Simulation summary

Crystal & Symmetry & Method & Density of states at the Fermi level [states/eV per atom] & Fermi velocity averaged over the Fermi surface [10⁵ m/s] \\
\hline
NbZrCN & P4/mmm & LDA & 0.347 & 7.975 \\